DFT results

crystal & system & method & remark & result \\
\hline
In-Ga-Zn oxide (amorphous, 3:2:1 metal atomic ratio) & O atom (bonded to 3 In and 1 Ga; 2.34 Å from the defect) at interstitial H (charge -1; as H on metal; nearest metals In at 1.8 Å, In at 1.9 Å, In at 2.7 Å, In at 3.0 Å and Zn at 3.2 Å) & HSE06 on r2SCAN geometries & such values missed their lab check; a learned potential made the glass; usually not the lowest form at this charge & ¹⁷O NMR quadrupolar coupling parameter C_Q 2.74 MHz \\
aq. H$_{2}$SO$_{5}$ oxidation of GeH(SiH$_{3}$)(OH)-SiH$_{3}$ (Ge-Si bond, SiGe cluster model) & 3 additional explicit water molecules, 1 M preassociated etchant, single-step oxidation & ωB97M-V/C-PCM//B3LYP-D4 & this method missed its lab check; ωB97M-V's barriers for Ge and SiGe are far above those from measured etch rates & Gibbs free energy barrier at 25 °C (largest rise from the reactants or any preceding minimum) 86.3 kJ mol⁻¹; log10 of the per-bond transition state theory rate in s⁻¹ at 25 °C with 1 M preformed etchant complex -2.3 \\
F-terminated Si(100)-(2×1) (one F per dimer atom) & one impact of a neutral 25 eV Cl atom, 0° incidence (along the normal), aimed 0.1 Å from the top Si atom, passing an F 1.5 Å above the top at 0.59 Å and an Si at the top at 0.10 Å, slab temperature 0 K & RPBE on r2SCAN geometries & not checked against measurements; one trajectory, not a mean & ΔE$_{final}$ of the relaxed Cl-holding slab and everything that left it, at rest, relative to the untouched slab plus free Cl 1.73 eV \\
[Ga(C$_{5}$H$_{7}$NO$_{4}$)(H$_{2}$O)$_{3}$]⁺(aq) & octahedral, singlet, ligand bound by 1 amine N and 2 carboxyl O; ligand, in any protonation state: L-glutamate & B3LYP-D4/C-PCM with no outer waters & - & min. Ga–O bond length (ligand carboxyl O) 1.930 angstrom; longest Ga–O(carboxyl) bond length 1.962 angstrom; bond length d(Ga–N) to the amine donor 2.046 angstrom; shortest Ga–O$_{w}$ bond distance 2.034 angstrom; longest Ga–water bond distance 2.066 angstrom \\
O_i defect in amorphous In-Zn oxide, cation ratio In:Zn = 2:1 & site where the 0 charge state forms a peroxide anion, each O coordinated to two In, at 2.21 and 2.37 Å for one O and 2.18 and 2.18 Å for the other & HSE06 (relaxed in HSE06) & a learned potential made the glass; not checked against measurements, and a related check on crystals missed; one site in one model; includes a lasting rearrangement of the glass & acceptor level (0/1-) below E$_{c}$ -0.04 eV; double acceptor level (1-/2-) below E$_{c}$ 1.26 eV; transition level (0/2-) above E$_{v}$ 1.40 eV; acceptor level (0/1-) above E$_{v}$ 2.05 eV; double acceptor level (1-/2-) above E$_{v}$ 0.75 eV \\
Si0.5Ge0.5(100)-(2×1), with one H on each dimer atom & etch step (*Ge)(*GeH)(*Si)SiH → the surface without it + SiH2(g) (SiH2 leaving, with its neighbour's H), at the Si that starts bonded to H at 1.49, Si at 2.36, Ge at 2.40 and Ge at 2.45 Å, whose 2.40 Å bond breaks, whose 2.36 Å bond breaks, whose 2.45 Å bond breaks, 1.22 nm² cell & rev-vdW-DF2//r2SCAN+rVV10 & r2SCAN+rVV10 missed its lab check on barriers; for the first to leave a perfect terrace; one random arrangement of the alloy; other bonds change too; the products lie above the transition state; the saddle covers only part of the step & overall barrier height (greatest energy of any state above any preceding one, desorption steps included) 4.93 eV \\
rutile GeO$_{2}$ & Sb-Si pair (Sb$_\text{Ge}$–Si$_\text{Ge}$), charge +1, atom: Sb with 6 O at 1.95 to 1.96 Å, part of the defect & DFT (r2SCAN) & - & net Bader charge on Sb in the ground state 3.13 e \\
MFM capacitor at V = 0 (film: Pca21 Hf$_{0.5}$Zr$_{0.5}$O$_{2}$ (001), both electrodes: Mo (110)) & 8 cation planes thick, ordered alloy, bcc Mo strained to fit the film, abrupt single-domain model, polarization counted from cubic fluorite, with 1/2 O added and 1/2 H added for each outermost cation at its top interface, polarized toward the top interface & PBEsol on r2SCAN+rVV10 geometries & not checked against measurements & n-type Schottky barrier shift at the top interface with respect to the stoichiometric case 0.05 eV \\